RPBE gives diffusion of the N self-interstitial along the Σ13 (31-40) twin boundary in WC-type TaN (remark: not checked against measurements) a segregation energy from the same defect in bulk TaN (negative if bound) of -4.64 eV.